At the r2SCAN+rVV10 level, MnNbTe₅ [P2₁/m, No. 11] shows a magnetisation of 0.23 T and a spin polarisation at Fermi level of 51 %.